crystal  symmetry  system  method  remark  result
zinc-blende gallium arsenide  F-43m, #216  chlorine substituting for arsenic, charge 0, atom: As with 4 Ga at 2.46 to 2.79 Å, 3.8 Å from the defect  PBEsol ΔSCF on r²SCAN geometries  such values missed their lab check; one k-point can split like atoms by about 0.3 eV  core-level As 3d binding-energy shift (relative to the perfect crystal) -0.13 eV
alpha-quartz silica  P3_221, #154  arsenic substituting for silicon, charge -1, atom: As with 4 O at 1.83 to 1.94 Å, part of the defect  PBEsol ΔSCF on r²SCAN geometries  such values missed their lab check  core-level As 3d binding-energy shift (relative to As on Si's site at charge +1) -4.59 eV
In0.5Ga0.5As(110) with an overlayer of Al2O3  -  As atom (bonded to 2 Ga at 2.46 Å and 1 In at 2.67 Å; 2.5 Å from the defect's centre; 0.5 Å into the In0.5Ga0.5As from the interface) at a Ga dangling bond (backed by three As) (charge +1; 1.3 Å into the In0.5Ga0.5As from the interface) in a stack  PBEsol ΔSCF on HSE06 geometries  atoms' shifts narrowly missed their lab check; one small model of the interface; the alloy is an ordered stand-in  core-level As 3d binding-energy shift (relative to the same atom without the defect) 0.47 eV; initial-state part of the As 3d shift (relative to the same atom without the defect) 0.52 eV; final-state (screening) part of the As 3d shift (relative to the same atom without the defect) -0.05 eV
fully strained In0.5Al0.5As on (001) In0.5Ga0.5As  -  mean line of the regular As atoms inside the In0.5Al0.5As in a stack  PBEsol ΔSCF on HSE06 geometries  one small model of the interface; the alloy is an ordered stand-in; includes this model's interface dipole  core-level As 3d binding-energy shift (relative to the mean line inside the In0.5Ga0.5As) -0.04 eV
rutile germanium dioxide  P4_2/mnm, #136  complex of the germanium vacancy and arsenic substituting for germanium, charge -3, atom: As with 6 O at 1.71 to 1.95 Å, part of the defect  r²SCAN ΔSCF  such values missed their lab check  core-level As 3d binding-energy shift (relative to As on Ge's site at charge +1) -1.79 eV; initial-state part of the As 3d shift (relative to As on Ge's site at charge +1) -1.79 eV; final-state (screening) part of the As 3d shift (relative to As on Ge's site at charge +1) 0.00 eV
Al2O3/As-terminated GaAs(001)  -  As atom (bonded to 1 H at 1.51 Å, 1 As at 2.45 Å and 2 Ga at 2.52 to 2.55 Å; 1.6 Å into the GaAs from the interface) in a stack  r²SCAN ΔSCF on HSE06 geometries  atoms' shifts narrowly missed their lab check; one small model of the interface  core-level As 3d binding-energy shift (relative to the mean line inside the GaAs) 1.25 eV
cubic BAs  F-43m  Ti on B's site, charge +1, atom: As with 4 B at 2.07 to 2.10 Å and 1 Ti at 3.19 Å, 3.2 Å from the defect  PBEsol ΔSCF on r²SCAN geometries  such values missed their lab check  core-level As 3d binding-energy shift (relative to the perfect crystal) 0.53 eV
CuAu-type In0.5Ga0.5As  -  hafnium substituting for gallium, In and Ga in alternate (001) planes (the real alloy is mostly random), charge +1, atom: As with 1 Ga at 2.50 Å, 1 Hf at 2.58 Å and 2 In at 2.66 Å, 2.6 Å from the defect  HSE06 ΔSCF on r²SCAN geometries  such values missed their lab check; one k-point can split like atoms by about 0.3 eV  core-level As 3d binding-energy shift (relative to the perfect crystal) 0.15 eV
wurtzite GaN  P63mc  As on N's site next to interstitial Ga, charge +3, atom: As with 5 Ga at 2.29 to 2.46 Å, part of the defect  PBEsol ΔSCF on r²SCAN geometries  such values missed their lab check  core-level As 3d binding-energy shift (relative to As on Ga's site at charge +2) -2.99 eV